First-principles data

[r²SCAN+SOC] NaVN2 (I-42d): spin-orbit-induced spin splitting in the valence band = 0.00 meV, spin-orbit-induced spin splitting in the conduction band = 0.00 meV
[r2SCAN] Ti₁₀GeSb₆ (P3̄1m, no. 162): plasma frequency = 1.91 eV, rms Fermi velocity ⟨v_F²⟩^(1/2) = 1.88 ×10⁵ m/s, product of resistivity and mean free path = 29.3 ×10⁻¹⁶ Ω m², lowest Drude plasma frequency = 1.72 eV, maximum plasma energy ħω_p = 2.23 eV, electrical resistivity times electron mean free path (ρ·λ) for transport along the best axis = 23.5 ×10⁻¹⁶ Ω m²